K2Se3 (potassium selenide) (space group No. 36), (110) facet, 17.9 Å film
functional: r²SCAN+rVV10
ionization potential: 4.43 eV